r²SCAN run on Mg₃Sn₂O₇ (110) [Cmc2₁], O-terminated, with Sn beneath, from the bulk band edges finished: ionization energy = 7.39 eV
HSE run on FeVMoO₇ (100) [P1̄], O-terminated, with O and Fe beneath, from the bulk band edges finished: ionization energy = 8.79 eV
HSE run on scandium(III) selenide (010) [C2/m], ScSe₂-terminated, with Sc₂Se₂ beneath, from the bulk band edges finished: ionization energy = 5.57 eV
r²SCAN run on Sr₃Cu₂O₅ (112) [Immm], SrO-terminated, with SrO beneath, from the bulk band edges finished: ionization energy = 3.55 eV
HSE run on antifluorite sodium telluride (331), Na-terminated, with Te beneath, from the bulk band edges finished: ionization energy = 5.04 eV
HSE run on Sr₂Ru₃O₈ (311̄) [C2/m], O-terminated, with O and Ru beneath, from the bulk band edges finished: ionization energy = 5.54 eV
HSE run on LiNdTi2O6 [Pmc21], (010) surface, ending in 2 O over O and Li, from the bulk band edges (remark: 4f levels left out) finished: ionization energy = 7.80 eV
HSE run on SrPt2S4 [P21/m], (010) surface, ending in half a plane of PtS2 over SrPtS2, from the bulk band edges finished: ionization energy = 6.45 eV
HSE run on Ba₂GdCl₇ (010) [P2₁/c], Cl-terminated, with Ba beneath, from the bulk band edges finished: ionization energy = 7.70 eV
r²SCAN run on scheelite-type rubidium perrhenate (001), terminated by 2 O, with RbRe beneath, from the bulk band edges finished: ionization energy = 7.89 eV
r2SCAN+rVV10 run on Ag₃InAl₂Se₆ (105) [I4̄], AlSe-terminated, with Se beneath, from the bulk band edges finished: ionization energy = 5.94 eV
HSE run on bismuth scandate (100) [C2/m], O-terminated, with Bi beneath, from the bulk band edges finished: ionization energy = 5.55 eV
HSE run on α-Hg3S2Cl2 [I213], (100) surface, ending in Hg over 2 S, from the bulk band edges finished: ionization energy = 6.85 eV
HSE run on K₂Zn₃(SeO₃)₄ (100) [C2/c], K-terminated, with Se beneath, from the bulk band edges finished: ionization energy = 6.15 eV
HSE run on KGdS₂ (101̄1) [R3̄m], terminated by half a plane of K, with S beneath, from the bulk band edges finished: ionization energy = 5.11 eV
r²SCAN run on KNaPrNbO5 [P4/nmm], (100) surface, ending in 2 O over KNaPrNbO, from the bulk band edges (remark: 4f levels left out) finished: ionization energy = 4.35 eV